Calculated properties

r2SCAN predicts that a Hf<sub>3</sub>Zn<sub>4</sub>Ga<sub>4</sub>(121) slab in Immm, orthorhombic has a γ<sub>surf</sub> of 1.13 J/m².

r2SCAN predicts that a Ti<sub>2</sub>Ga<sub>5</sub>(041) slab in Cmcm, orthorhombic has a γ<sub>surf</sub> of 1.44 J/m².

r²SCAN+rVV10 gives BaNpO<sub>4</sub>(OH)·H<sub>2</sub>O in P-1, triclinic a volume per atom of 12.8 Å³ per atom.

r²SCAN+rVV10 gives Ca<sub>3</sub>GeN<sub>3</sub> in R-3, rhombohedral a modulus of rigidity (G) of 58 GPa and a Young's modulus of 141 GPa.

r2SCAN predicts that Ti<sub>3</sub>V<sub>3</sub>N in Fd-3m, cubic has a formation energy per atom of -0.55 eV per atom.

r²SCAN+rVV10 gives a LuB<sub>4</sub>(001) slab in P4/mbm, tetragonal a work function of 3.50 eV.

HSE06 predicts that CuCdGaS<sub>3</sub> in Cm, monoclinic has a calculated direct gap E<sub>g</sub>^dir of 1.41 eV, a calculated density of 4.51 g cm⁻³ and a formation energy ΔE<sub>cp</sub> relative to the most competing phases of 29 meV/atom.

r2SCAN gives NdNi4Ga6 in P-6m2, No. 187 a modulus of rigidity (G) of 53 GPa and a Young's modulus of 140 GPa.

r2SCAN predicts that an Ir<sub>2</sub>InB<sub>2</sub>(101) slab in I4/mmm, tetragonal has a γ<sub>surf</sub> of 1.47 J/m².

HSE06 gives Cu3In2GaSe6 in C2 a net magnetization of 0.00 Bohr magnetons per atom.

r2SCAN predicts that an ordered Sr<sub>0.5</sub>Ca<sub>0.5</sub>N(201) slab in C2/m, monoclinic has a γ<sub>surf</sub> of 0.61 J/m².

r2SCAN gives the (140) surface of UFeAl in Amm2 a γ<sub>surf</sub> of 1.51 J/m².